{"compound": "bare tetragonal SrTiO3(001), TiO2-ended", "system": "ordered monolayer of C6H6O (R-OH → RO* + H*, R = phenyl, H* on a surface anion), 2.2 molecules per nm², 2 per cell", "method": "rev-vdW-DF2", "remark": "this kind of calculation missed its lab check; such tilts were far too large", "tail tilt ⟨θ⟩ from the surface normal [degrees]": 66}
{"compound": "pristine Ta(110)", "system": "ordered monolayer of the carboxylic acid C9H18O2 (R-COOH → RCOO* + ½ H2, R = octyl), 3.72 molecules per nm², 2 per cell", "method": "rev-vdW-DF2", "remark": "this kind of calculation missed its lab check; such tilts were far too large; a carboxylate has bent over, and binds through its carbon too", "tail tilt ⟨θ⟩ from the surface normal [degrees]": 50.5}
{"compound": "pristine Rh(111)", "system": "ordered monolayer of the phosphonic acid C11H25O3P (R-PO(OH)2 → RPO3H* + ½ H2, R = undecyl), 4.6 molecules per nm², 2 per cell", "method": "rev-vdW-DF2", "remark": "this kind of calculation missed its lab check; such tilts were far too large", "tail tilt ⟨θ⟩ from the surface normal [degrees]": 35.5}
{"compound": "clean β-Ga2O3 (010) surface", "system": "ordered monolayer of the alcohol C4H10O (R-OH → RO* + H*, R = butyl, H* on a surface anion), 2.91 molecules per nm², 2 per cell", "method": "rev-vdW-DF2", "remark": "this kind of calculation missed its lab check; such tilts were far too large", "tail tilt ⟨θ⟩ from the surface normal [degrees]": 66}
{"compound": "dimerized Ge(100)-(2×1) with each dimer atom's dangling bond saturated by one H", "system": "ordered monolayer of the alkene C14H25F3 (Ge-H* + R-CH=CH2 → Ge-CH2CH2R*, R = 12,12,12-trifluorododecyl), 3.13 molecules per nm², 2 per cell", "method": "rev-vdW-DF2", "remark": "this kind of calculation missed its lab check; such tilts were far too large", "tail tilt ⟨θ⟩ from the surface normal [degrees]": 54.5}
{"compound": "pristine (001) facet of monoclinic-phase HfO2", "system": "ordered monolayer of the phosphonic acid C7H9O3P (R-PO(OH)2 → RPO3H* + H*, R = benzyl, H* on a surface anion), 2.53 molecules per nm², 2 per cell", "method": "rev-vdW-DF2", "remark": "this kind of calculation missed its lab check; such tilts were far too large; protons moved, so the layer isn't quite the equation's product; includes a rearrangement of the surface", "tail tilt ⟨θ⟩ from the surface normal [degrees]": 67.5}
{"compound": "bare rutile GeO2(110)", "system": "ordered monolayer of the thiol C18H38S (R-SH → RS* + H*, R = octadecyl, H* on a surface anion), 3.74 molecules per nm², 2 per cell", "method": "rev-vdW-DF2", "remark": "this kind of calculation missed its lab check; sensitive to the slab's thickness; such tilts were far too large", "tail tilt ⟨θ⟩ from the surface normal [degrees]": 50.5}
{"compound": "bare rutile TiO2(110)", "system": "ordered monolayer of the phosphonic acid C10H6F17O3P (R-PO(OH)2 → RPO3H* + H*, R = 1H,1H,2H,2H-perfluorodecyl, H* on a surface anion), 2.09 molecules per nm², 2 per cell", "method": "rev-vdW-DF2", "remark": "this kind of calculation missed its lab check; sensitive to the slab's thickness; such tilts were far too large", "tail tilt ⟨θ⟩ from the surface normal [degrees]": 60}
{"compound": "clean (110) facet of NiAl", "system": "ordered monolayer of the sulfonic acid C6H6O3S (R-SO3H → RSO3* + ½ H2, R = phenyl), 3.46 molecules per nm², 2 per cell", "method": "rev-vdW-DF2", "remark": "this kind of calculation missed its lab check; such tilts were far too large", "tail tilt ⟨θ⟩ from the surface normal [degrees]": 52}
{"compound": "(110)-oriented silicon passivated with one hydrogen atom on each topmost atom", "system": "ordered monolayer of the alkyne C6H10 (Si-H* + R-C≡CH → Si-CH=CHR*, R = butyl), 4.79 molecules per nm², 2 per cell", "method": "rev-vdW-DF2", "remark": "this kind of calculation missed its lab check; such tilts were far too large", "tail tilt ⟨θ⟩ from the surface normal [degrees]": 30}
{"compound": "clean (110) facet of RuAl", "system": "ordered monolayer of the amine C12H27N (R-NH2 → RNH2*, R = dodecyl), 3.19 molecules per nm², 2 per cell", "method": "rev-vdW-DF2", "remark": "this kind of calculation missed its lab check; r2SCAN+rVV10's magnetism here may be an artefact; such tilts were far too large", "tail tilt ⟨θ⟩ from the surface normal [degrees]": 56.5}
{"compound": "clean (100) facet of TiC", "system": "ordered monolayer of the phosphonic acid C6H7O3P (R-PO(OH)2 → RPO3H* + ½ H2, R = phenyl), 3.06 molecules per nm², 2 per cell", "method": "rev-vdW-DF2", "remark": "this kind of calculation missed its lab check; such tilts were far too large", "tail tilt ⟨θ⟩ from the surface normal [degrees]": 40.5}
{"compound": "β-Si3N4(0001) with OH at 6.0 × 10¹⁴ cm⁻² and NH at 6.0 × 10¹⁴ cm⁻²", "system": "ordered monolayer of the silanetriol C12H25F3O3Si (O-H* + R-Si(OH)3 → O-Si(OH)2R* + H2O, R = 12,12,12-trifluorododecyl), 4 molecules per nm², 2 per cell", "method": "rev-vdW-DF2", "remark": "this kind of calculation missed its lab check; such tilts were far too large; the silanes aren't cross-linked", "tail tilt ⟨θ⟩ from the surface normal [degrees]": 1.5}
{"compound": "pristine Ni(111)", "system": "ordered monolayer of C6H6O (R-OH → RO* + ½ H2, R = phenyl), 3.85 molecules per nm², 2 per cell", "method": "rev-vdW-DF2", "remark": "this kind of calculation missed its lab check; such tilts were far too large; a ring has leant over, and binds through its carbons", "tail tilt ⟨θ⟩ from the surface normal [degrees]": 47.5}
{"compound": "pristine (10-10) surface of wurtzite ZnO", "system": "ordered monolayer of the carboxylic acid C5H10O2 (R-COOH → RCOO* + H*, R = butyl, H* on a surface anion), 3.98 molecules per nm², 2 per cell", "method": "rev-vdW-DF2", "remark": "this kind of calculation missed its lab check; such tilts were far too large", "tail tilt ⟨θ⟩ from the surface normal [degrees]": 51.5}
{"compound": "clean hexagonal La2O3(0001)", "system": "ordered monolayer of the alcohol C8H18O (R-OH → RO* + H*, R = octyl, H* on a surface anion), 3.74 molecules per nm², 2 per cell", "method": "rev-vdW-DF2", "remark": "this kind of calculation missed its lab check; such tilts were far too large; includes a rearrangement of the surface", "tail tilt ⟨θ⟩ from the surface normal [degrees]": 51}